DFT results

Sr<sub>2</sub>FeO<sub>3</sub>F (I4mm), neutral V<sub>Sr</sub> (next to 4 F and 5 O), 28-atom supercell | PBEsol+DMFT | largest lasting moment of a d shell in the paramagnet 4.601 μB | largest instantaneous moment of a d shell 4.642 μB
LaBiRu<sub>2</sub>O<sub>6</sub> (Imm2), neutral V<sub>Ru</sub>, 30 atoms per supercell, pure elements as reference | r2SCAN+D3(BJ) (remark: doubtful: it includes the strain energy of another functional's geometry) | formation energy -0.97 eV
BeZnI<sub>4</sub> (C2), Se<sub>I</sub>, sublattice concentration 1/24 | r2SCAN+D4 | net spin moment of the cell 1 μB | largest spin moment on one atom 0.426 μB
Ta<sub>3</sub>NbV<sub>2</sub>N<sub>3</sub> (P1) | r2SCAN meta-GGA | volume 12.5 Å³/atom
Pb<sub>3</sub>Sn<sub>2</sub>SeTe<sub>4</sub> (100) surface (Imm2), 8.9 Å thick film | HISS | calculated band gap 1.06 eV
CaLa<sub>2</sub>Pd<sub>2</sub> (P4/mbm), neutral V<sub>Ca</sub>, 30 atoms per supercell, pure elements as reference | r2SCAN+SOC (remark: doubtful: it includes the strain energy of another functional's geometry) | formation energy 1.10 eV
Fe3Al (P4/mmm), Mo substituting for Fe (next to 4 Al and 10 Fe), 1 in 24 | DFT (PBEsol) | density of states within about 0.4 eV of the Fermi level 1.124 states/eV per atom | spin polarisation near the Fermi level 6.61 % | net spin moment of the cell 31.93 μB | largest spin moment on one atom 2.163 μB
PuGa6 (P4/nbm), Cd substituting for Ga (5-fold site), 1 in 24 | DFT (PBEsol) (remark: not the ground state) | density of states within about 0.4 eV of the Fermi level 1.210 states/eV per atom | spin polarisation near the Fermi level 72.17 % | largest spin moment on one atom 5.028 μB